Task: estimate the PET-MAD-S 1.6 (machine-learned potential) result for ordered AlAs₀.₇₅Sb₀.₂₅ (Pmm2).
Answer: average volume per atom 24 A^3/atom

Q: What does PBE+D4 give for CaMgSiCO₆ (R3) (remark: doubtful)?
A: The reciprocal of the direction-averaged inverse hole effective mass is 7.369 m₀.

Q: What does DFT (LDA) give for the (010) In₅NP₃As surface (Imm2) (4.1-Å-thick slab)?
A: The E_vac − E_CBM is 4.8 eV.

Q: What does DFT-r2SCAN give for a sheet of TiSn2S6?
A: The ionization potential (IP) is 6.7 eV.

Q: What does DFT-PBEsol give for sodium ferrite (C2/m)?
A: The maximum site-projected spin moment is 3.723 μ_B.
As measured, NaFeO2 (β, Pna21) has an ordered moment of 4.2 μB (for Fe, 290 K).

Q: What does vdW-DF give for Ba₃Sr₂Ta₂Nb₂O₁₅ (P3m1)?
A: The reciprocal of the direction-averaged inverse hole effective mass is 1.528 m₀.

Q: What does DFT-PBEsol give for a bromine-on-chlorine substitution in vacancy-ordered double perovskite cesium hexachlorotitanate (1 in every 24 substituted)?
A: The substitutional energy is 0.4 eV.

Q: What does DFT-PBE give for TaNb₃C₃ (R3m) (ε_biaxial = +1.5%, strain plane (0001) in the ordered-cell basis)?
A: The lattice parameter a is 3.187 Å and the lattice parameter c is 30.46 Å.

Task: estimate the PET-MAD-S 1.6+D3(BJ) (machine-learned potential) result for neutral tellurium on the bismuth site (next to 3 Se and 3 Te) in Bi₂Sb₂Se₃Te₃ (Cm) (30-atom cell, chemical potentials of the pure elements).
Answer: formation energy 1.3 eV

Task: estimate the MACE-MPA-0 (machine-learned potential) result for Ba₂BiSbO₄Cl₂ (Amm2).
Answer: aggregate shear-wave velocity V_S 1.752 km/s and elastic Debye temperature θ_D 205.6 K

Q: What does SevenNet-0+D3(BJ) (machine-learned potential) give for a neutral Li interstitial in SrSO3 (P21/m) (30-atom cell, from the pure elements)?
A: The formation energy is -0.9 eV.

Q: What does DFT-PBEsol give for a neutral cobalt vacancy defect in skutterudite cobalt triantimonide (supercell of 32 atoms)?
A: The calculated occupied-unoccupied gap is 0.000 eV.

Q: What does SevenNet-0 (machine-learned potential) give for the (101̄1) rhombohedral bismuth surface (18.6-Å-thick slab)?
A: The surface energy is 0.2 J/m².
Measurements on Bi (phase not stated) find a mean surface energy of 0.5 J/m² (513 K).

Q: What does DFT-PBEsol give for Ta substituting for V in Ca3VCAs2 (P-6m2) (1 in 4)?
A: The substitutional energy is -0.4 eV.

Q: What does DFT-PBE give for ZrTa₃C₄ (P2₁/m)?
A: The E_f is -0.8 eV atom⁻¹.

Task: estimate the DFT-PBE result for the (001) surface of MnP-type NiSi (Pnma) (8.3 Å film).
Answer: work function Φ 4.5 eV
When NiSi (Pnma) is measured, the work function is 4.82 eV.